Computed values

| Crystal | Space group | Case | Theory | Remark | Result |
|---|---|---|---|---|---|
| silicon-rich hydrogenated amorphous silicon nitride (SiN:H) with 13% H (modelled as Si52N56H16) | - | reaction Si-N + HCl → Si-Cl + H-N of one molecule with one Si-N bond, at one 1.71 Å bond picked as typical, with the attacked Si bonded to 4 N, and the leaving N to 3 Si at angles of 105° and 117° to the bond | r²SCAN on r²SCAN+rVV10 geometries | not checked against measurements; the glass is a bond-switching model | energy of the molecule beside the bond before it reacts (relative to the free gas and the empty glass) 0.26 eV |
| As1 Ga1 | - | selenium substituting for arsenic complexed with silicon substituting for arsenic, ground-state structure at each charge state q | HSE06 | - | lowest principal value of the elastic dipole (positive if it expands the crystal) (charge 0) 0.8 eV; middle principal value of the elastic dipole (positive if it expands the crystal) (charge 0) 0.9 eV; highest principal value of the elastic dipole (positive if it expands the crystal) (charge 0) 1.3 eV |
| amorphous Ga-Zn oxide (Ga:Zn = 1:1) | - | O atom (neighbours Ga at 1.85 Å (which has 4 O), Ga at 1.94 Å (4 O), Ga at 2.00 Å (5 O), Zn at 2.13 Å (4 O); 3.28 Å from the defect) at an O vacancy (charge +2; the missing O was bonded to 2 Ga and 1 Zn; nearest metals Ga at 2.7 Å, Ga at 3.2 Å, Ga at 3.3 Å, Zn at 3.4 Å and Ga at 3.5 Å) | r²SCAN ΔSCF | not checked against measurements; a learned potential made the glass; includes a lasting rearrangement of the glass; without the cell's charged background, about 0.2 eV higher per unit of positive charge | core-level O 1s binding-energy shift (relative to its element's mean in the defect-free film) 0.98 eV |
| monoclinic ZrO2 | #14 | silver substituting for zirconium, -2 charge state, S = 1/2, symmetry close to C1 | HSE06 | - | net spin on all the Ag atoms 0.53 electrons; net spin on all the O atoms 0.46 electrons; net spin on all the Zr atoms 0.01 electrons |
| a Ge dangling bond (backed by three O) with added NH2 near the interface of GeO2 on Ge(001) | - | 3.6 Å into the amorphous GeO2 from interface 2 | HSE06 | one site in one model; shallow levels aren't counted; a lower structure may be missing | stable charge across the gap of Ge 0.00 e |
| interstitial H in amorphous In-Si oxide (In:Si = 5:1) | - | mean over sites | HSE06 | a learned potential made the glass; not checked against measurements; in r2SCAN it would probably ionise first at some sites | lowest single-hop barrier (charge -1, H moves among the metals) 0.77 eV |
| α-Al2O3 | #167 | calcium substituting for aluminum complexed with hafnium substituting for aluminum, ground-state structure at each charge state q | DD-r²SCAN | the supercell may bias an open shell's anisotropy; not checked against measurements | slope of the formation energy with tensile biaxial strain in the (001) plane (charge +1, Fermi level at the valence band top) -610 meV/%; slope of the formation energy with tensile strain under uniaxial stress along [100] (charge +1, Fermi level at the valence band top, minimum over orientations) -248 meV/%; slope of the formation energy with tensile strain under uniaxial stress along [100] (charge +1, Fermi level at the valence band top, maximum over orientations) -196 meV/% |
| HfO2(001) (monoclinic, hydroxylated, bridging OH at 7.6 nm⁻²) | - | F atom (in C4HF6; bonded to C, and to Hf of the surface) of reacted hexafluorobutadiene (turned into C4HF6 (with H from the slab, on Hf and O)), adsorption density 0.95 nm⁻² | r²SCAN on r²SCAN+rVV10 geometries | other products may be lower | Bader charge of F (ground state) -0.66 e; Bader charge of F (with the core hole, counting its charge) 0.02 e; adsorbate's gain of Bader electrons with the core hole (which overstates the charge transfer) 0.14 |
| [Ca(C10H12N2O8)(H2O)2]²⁻ in aqueous solution | - | dodecahedral, singlet, ligand bound by 2 amine N and 4 carboxyl O; ligand, in any protonation state: ethylenediaminetetraacetate | ωB97M-V/SMD//B3LYP-D4 with 12 explicit outer waters | - | total intrinsic atomic orbital charge on the outer waters -0.53 e |
| reaction Ru(PhEt)* + O* → Ru(cyclo[C(CHCH3)CHCHCHCHCH])* + OH* on Ru(10-11) | - | PhEt: ethylbenzene | harmonic transition-state theory on optB88-vdW//rev-vdW-DF2 | the same calculation in rev-vdW-DF2 missed its lab check on barriers; an adsorbate's ring lies on the surface, and has nearly left its metal; the barrier may be too low, as DFT didn't follow the whole path | log10 of the backward rate constant in s⁻¹ (300 °C, per site at unit coverages) 2.1 |
| α-quartz SiO2(10-10) at 7.6 vicinal silanol groups/nm² | - | etch step (*O)3Si(OH) + H2O(g) + H2O(g) → (*O)2Si(OH)2 + *OH + H2O(g) (H2O breaking the Si-O back bond, with a second H2O as the proton's relay), cell area 1.31 nm² | rev-vdW-DF2//r²SCAN+rVV10 | r2SCAN+rVV10 missed its lab check on barriers; a lower path may exist | activation barrier (from the adsorbed state) 2.40 eV; transition-state energy (relative to the separated reactants) 1.18 eV; reverse barrier (from the adsorbed products) 0.17 eV |
| an N vacancy with added O near the interface of Al2O3 on GaN(0001) | - | 0.9 Å into the GaN from interface 2, the N face, (000-1), of GaN against Al2O3 | HSE06 | one site in one model; one charge is only metastable; this method missed its lab check | transition level above valence band of GaN (+1/-1) 3.95 eV |
| excess Rh atom in non-crystalline CaMgSi2O6 | - | E_F at midgap | r2SCAN | not checked against measurements; a learned potential made the glass | most stable charge state 1 e |
| NH2/NH-terminated β-Si3N4(0001) (6.0 and 6.0 nm⁻², respectively) | - | reaction N-Zr(NMe2)3* + N2H4 → N-Zr(NMe2)2(NHNH2)* + HNMe2 (co-reactant's ligand exchange; following N-H* + Zr(NMe2)4 → N-Zr(NMe2)3* + HNMe2; the grafted Zr is bonded to one NH and one NH2 of the surface), cell area 1.50 nm² | RPBE//r²SCAN+rVV10 | not checked against measurements | reaction energy (from the separated reactants to the separated products) -0.21 eV; reaction energy (from the separated reactants to the separated products, at the best site found) -0.41 eV; reaction energy (from the separated reactants to the adsorbed products, before desorption) 0.55 eV; desorption energy of the gaseous product -0.76 eV |
| an O vacancy in amorphous In-Si-Zn oxide (In:Si:Zn = 3:1:2) | - | mean over 4 sites with 2 In + 2 Zn around the O site | HSE06 | a learned potential made the glass; not checked against measurements | lowest single-hop barrier (charge +2, the vacancy moves) 0.93 eV |
| Ag cluster with 4 atoms on Rh(111) | - | most stable horizontal arrangement | PBEsol | - | shortest Ag-Ag distance within the cluster 2.80 Å; shortest distance to a surface Rh atom 2.69 Å; net Bader charge on the cluster 0.23 e; net Hirshfeld spin moment on the cluster 0.0 μB; adhesion energy against the free cluster frozen in this shape (positive if bound) 6.89 eV |
| gaseous Fe(CO)4(PF3)⁺ | - | doublet, cation of: tetracarbonyl(trifluorophosphine)iron | ωB97X-D3(BJ) | - | Fe-C distance (center to ligand) 1.889 Å; Fe-P distance 2.215 Å; smallest C-Fe-C angle 89 degrees; largest C-Fe-C angle 169 degrees; smallest C-Fe-P angle 95 degrees; largest C-Fe-P angle 96 degrees |
| non-crystalline Ga2O3 | - | O atom (bonded to 3 Ga; 3.40 Å from the defect) at an O vacancy holding two H (charge +2; as one H on metal and a hydroxyl; the missing O was bonded to 3 Ga; nearest metals Ga at 1.9 Å, Ga at 2.3 Å, Ga at 2.5 Å, Ga at 2.7 Å and Ga at 2.9 Å) | r2SCAN | such values missed their lab check; a learned potential made the glass | quadrupole coupling C_Q of ¹⁷O 5.31 MHz; field-gradient asymmetry η 0.80 |
| bare anatase TiO2(101) slab | - | ordered monolayer of the thiol C6HF5S (R-SH → RS* + H*, R = pentafluorophenyl, H* on a surface anion), 3.45 molecules/nm², 2 per cell | BEEF-vdW on rev-vdW-DF2 geometries | this kind of calculation missed its lab check; such changes were mostly too negative | change in work function on coating (the step in the vacuum level, with no band bending) 0.91 eV |
| gaseous GeH3(OMe) | - | name: methoxygermane | binary-encounter-Bethe (BEB) theory on G0W0 levels//ωB97X-D3(BJ) | not checked against measurements | total electron-impact ionization cross section at 100 eV 9.02 Å²; total electron-impact ionization cross section at 200 eV 7.12 Å²; total electron-impact ionization cross section at 500 eV 4.15 Å²; total electron-impact ionization cross section at 1000 eV 2.51 Å² |
| Mg at the Σ7 (321)[-111] symmetric tilt grain boundary in bcc Mo | - | substituting for Mo, 1.08 solute atoms per nm² | r2SCAN | - | shortest Mg-Mo distance 2.78 Å; Bader charge of the Mg solute 1.56 e; expansion normal to the boundary, relative to the clean one 0.02 Å |
| the reaction Ti(N(CH3)2)2Cl2(g) + 8 SiH2I2(g) → TiSi2(s) + 4 SiI4(g) + 2 CH3NCH2(g) + 2 SiH3Cl(g) + 6 H2(g) | - | - | ωB97M(2) with measured sublimation enthalpies and rev-vdW-DF2's formation energy of the solid | the same calculation in ωB97M-V missed its lab check | reaction enthalpy at 298 K 2.02 eV |
| O3 adsorbed on Ge(111), with one H on each top Ge atom | - | coverage 0.80 per nm², reacted: split into O (on Ge) and O2 (on Ge), 1 O-O bond opened | r²SCAN+rVV10 | not checked against measurements; other products may be lower | reactive adsorption energy from the gas (negative if exothermic) -4.70 eV |
| amorphous In-Ga-Zn oxide (In:Ga:Zn = 2:1:3) | - | O atom (bonded to 2 In and 2 Zn; 3.63 Å from the defect) at interstitial H (charge +1; as a hydroxyl; nearest metals In at 2.6 Å, Ga at 2.6 Å, In at 2.7 Å, In at 3.1 Å and In at 3.2 Å) | HSE06 on r²SCAN geometries | such values missed their lab check; a learned potential made the glass; includes a lasting rearrangement of the glass; the sign means little, as η is near 1 | quadrupole coupling C_Q of ¹⁷O -1.86 MHz |
| ferroelectric Pca2_1 Hf0.5Zr0.5O2(001) film sandwiched between Ta-terminated TaN(111) electrodes under short-circuit conditions | - | 8 cation planes thick, ordered alloy, rock-salt TaN strained to fit the film, abrupt single-domain model, polarization counted from cubic fluorite, with 1/2 O removed and 1/2 F added for each outermost cation at its top interface | r²SCAN+rVV10 | not checked against measurements; an electrode reconstructed | difference between the polarities in the two interfaces' mean electron barrier (polarized up minus down) -0.27 eV; energy difference between the polarities (polarized up minus down) -0.40 J/m²; voltage on the top electrode that makes both polarities equally stable (to first order) 0.33 V |
| clean hexagonal La2O3(0001) | - | Si atom (in Cl3Si; bonded to 3 Cl, and to O of the surface) of reacted SiCl4 (split into Cl3Si (on La and O) and Cl (on La)), adsorption density 0.83 nm⁻² | r²SCAN+rVV10 | other products may be lower | bond length Si-Cl 2.04 Å; bond length Si-O (to the surface) 1.59 Å; height above the adsorbate-free surface's top heavy atom 2.2 Å |
| amorphous In-Ga-Zn-O (In:Ga:Zn = 1:4:1) | - | Ga atom (with a share of the trapped electrons; neighbours O at 1.85, 1.86 and 1.89 Å; nearest metal In at 2.53 Å; 3.61 Å from the defect) at interstitial H (charge -1; as a hydroxyl; nearest metals Ga at 2.5 Å, Ga at 2.7 Å, In at 2.7 Å, In at 2.7 Å and Zn at 2.8 Å) | LAK on r²SCAN geometries | such values missed their lab check; a learned potential made the glass; metals trap two of the electrons, and in HSE06 such forms are almost never as stable as charge +1; includes a lasting rearrangement of the glass | quadrupole coupling C_Q of ⁷¹Ga -11.2 MHz; field-gradient asymmetry η 0.68 |
| hafnon (HfSiO4) | - | barium substituting for silicon | HSE06 | the host's gap may be too narrow | transition level above valence band (+3/+1) 0.99 eV; transition level below conduction band (+3/+1) 6.26 eV; transition level above valence band (+1/0) 1.61 eV; transition level below conduction band (+1/0) 5.63 eV; transition level above valence band (0/-2) 3.07 eV; transition level below conduction band (0/-2) 4.17 eV |
| cubic Si | #227 | Mg interstitial at the 90° Shockley partial dislocation, Burgers vector 1/6⟨112⟩, line along ⟨110⟩, glide plane (111), core structure: glide set, with the single-period reconstruction, one defect per 15.4 Å of line | HSE06 on r²SCAN geometries | not checked against measurements | most stable charge state (at the core, Fermi level at mid-gap) 1 e; most stable charge state (in the bulk, Fermi level at mid-gap) 2 e; transition level above the bulk valence band (+2/+1, at the core) 0.44 eV; transition level above the bulk valence band (+2/+1, in the bulk) 0.92 eV |
| excess Zr atom in non-crystalline ZrB2 | - | starting positions at the largest voids, after relaxation, mean over sites | r2SCAN | this method missed its lab check; a learned potential made the glass; the glass settled further at some sites; single hops understate the barrier to diffusion | barrier of the easiest single hop 2.50 eV; solution energy at the easiest hop's saddle (against bulk Zr) 3.07 eV |
| amorphous In-Ga-Zn-O (In:Ga:Zn = 3:2:1) | - | O atom (neighbours Ga at 1.93 Å (which has 4 O), Ga at 1.99 Å (5 O), Zn at 2.06 Å (4 O), In at 2.29 Å (6 O); 2.32 Å from the defect) at an O vacancy with one H 6.8 Å away (charge +1; as H on metal; the missing O was bonded to 2 In, 1 Ga and 1 Zn; the metals nearest to the vacant site are Zn at 1.9 Å, In at 1.9 Å, Ga at 2.3 Å, In at 2.5 Å and In at 3.4 Å) | LAK ΔSCF on r²SCAN geometries | not checked against measurements; a learned potential made the glass; includes a lasting rearrangement of the glass; without the cell's charged background, about 0.2 eV higher per unit of positive charge | core-level O 1s binding-energy shift (relative to its element's mean in the defect-free film) 0.83 eV |
| breaking of the Ti-O bond in a cluster model of TiO2, Ti(OH)3-OTi(OH)3, on reaction with OH⁻ in the aqueous phase | - | explicit solvation by 6 extra waters, 1 molar etchant, hydrolytic mechanism | ωB97M-V/SMD//B3LYP-D4 | this method missed its lab check; the change with temperature is unreliable; the metal has fewer neighbors than in many solids, so may react far more easily than its film; the metal may hold too few waters; ωB97M-V's barriers on metals are below measured ones; forms with a further bridge, which can be much lower, were left out | Gibbs energy barrier at 80 °C (largest rise from the reactants or any minimum reached first) 37.5 kJ/mol; log10 of the Eyring rate per bond in s⁻¹ (80 °C, 1 mol/L of etchant) 7.3 |